Calculated properties

1. orthorhombic FePdAsCl (space group Pmm2): DFT-PBEsol net magnetic moment 0.73 μB per atom
2. orthorhombic MgZn (space group Pmma): CHGNet 0.3.0 (machine-learned potential) lowest optical phonon at the zone centre (negative if imaginary) 36.18 cm⁻¹